At the DFT-r2SCAN level, Re on Mg's site in MgO (Fm-3m) shows a Bader charge of the Re atom in charge state +4 of 2.80 e, a Bader charge of the Re atom in charge state +3 of 2.50 e, a Bader charge of the Re atom in charge state +2 of 2.12 e, a Bader charge of the Re atom in charge state +1 of 1.60 e, a Bader charge of the Re atom in charge state 0 of 1.02 e and a Bader charge of the Re atom in charge state -1 of 0.42 e.